Simulation summary

Crystal	Symmetry	Theory	Result
Al2SSe	P-6m2	MACE-MPA-0+D3(BJ) (machine-learned potential)	shear modulus (Hill average) 22.54 GPa; Young's modulus (Hill average) 56.27 GPa; elastic constant C11 100.6 GPa; elastic constant C12 33.56 GPa; elastic constant C13 17.18 GPa; elastic constant C33 39.78 GPa
PbSnSSe	R3m	PET-OMAD-S (machine-learned potential)	shear modulus (Hill average) 24.59 GPa; Young's modulus (Hill average) 63.82 GPa; elastic constant C11 85.29 GPa; elastic constant C12 29.89 GPa; elastic constant C13 43.98 GPa; elastic constant C33 67.27 GPa
In4Al4S3Se5	Pm	PET-OMAD-S+D3(BJ) (machine-learned potential)	shear modulus (Hill average) 16.62 GPa; Young's modulus (Hill average) 43.24 GPa; highest zone-centre vibration of the computed cell 425.7 cm⁻¹; Poisson's ratio (Hill average) 0.300
Zn2SeTe	Pmn2_1	MACE-MPA-0 (machine-learned potential)	shear modulus (Hill average) 21.73 GPa; Young's modulus (Hill average) 56.78 GPa
AlB3As4	P-43m	PBE	shear modulus (Hill average) 81.46 GPa; Young's modulus (Hill average) 194.3 GPa; highest zone-centre vibration of the computed cell 620.9 cm⁻¹; energy of mixing from BAs and AlAs in the F-43m structure 209.4 meV/atom; Poisson's ratio (Hill average) 0.193; Vickers hardness (empirical estimate) 12.30 GPa
GaAl3B2As5P	Cm	PET-OMat-S (machine-learned potential)	shear modulus (Hill average) 50.03 GPa; Young's modulus (Hill average) 124.7 GPa; highest zone-centre vibration of the computed cell 594.0 cm⁻¹; energy of mixing from GaAl3B2P6 and GaAl3B2As6 in the Cm structure 22.35 meV/atom; Poisson's ratio (Hill average) 0.246; Vickers hardness (empirical estimate) 7.555 GPa
α-GaF3	-	PET-MAD-S 1.6 (machine-learned potential)	shear modulus (Hill average) 48.07 GPa; Young's modulus (Hill average) 104.1 GPa; elastic constant C11 89.91 GPa; elastic constant C12 -20.66 GPa; elastic constant C13 38.63 GPa; elastic constant C33 144.3 GPa
YSc3In2P6	C2/m	MACE-MPA-0 (machine-learned potential)	shear modulus (Hill average) 40.93 GPa; Young's modulus (Hill average) 106.1 GPa; highest zone-centre vibration of the computed cell 297.7 cm⁻¹